Simulation summary

P21/c Hf0.5Zr0.5O2 with 12.5% of the cations replaced by Ti, epitaxially strained to the (001) plane of the polar phase at +2% biaxial strain, in its own lowest-energy orientation, single Hf14Zr14Ti4O64 SQS | r2SCAN (remark: not checked against measurements) | mean strain-clamped static permittivity, electronic plus ionic 21.5 | out-of-plane static dielectric constant at constant strain, long and twofold axes lying in the film plane 25.2 | orientationally averaged ε_∞ 4.91 | smallest principal static relative permittivity, strain-clamped 16.9 | intermediate principal static dielectric constant at constant strain 22.1 | largest principal static ε_r at constant strain 25.5
SiO2 on Si3N4, Si atom (bonded to 3 O at 1.66 to 1.67 Å; 1.7 Å from the defect's centre; 3.7 Å into the amorphous SiO2 from the interface) at an O vacancy (charge -1; spin moment 1 μB; 2.7 Å into the amorphous SiO2 from the interface) in a stack | HSE06 (remark: one small model of the interface) | IAO-derived net atomic charge q(Si) in the ground state 1.12 e